When Sn2Si2CGe3 (Amm2) is calculated with DFT (PBEsol), the polycrystalline shear wave velocity is 2.845 km s⁻¹ and the Debye temperature from elastic constants is 338.0 K. We ran DFT (r2SCAN) on HfPb2GeO8 (Cmm2) and found that its polycrystalline shear wave velocity is 3.070 km s⁻¹ and its Debye temperature from elastic constants is 441.7 K. We ran DFT (PBEsol) on NaCd2ScSe3S (Cm) and found that its polycrystalline shear wave velocity is 1.471 km s⁻¹ and its Debye temperature from elastic constants is 163.5 K. We ran PET-OMAD-S (machine-learned potential) on MgZn3STeSe2 (Pmm2) and found that its polycrystalline shear wave velocity is 2.197 km s⁻¹ and its Debye temperature from elastic constants is 255.1 K.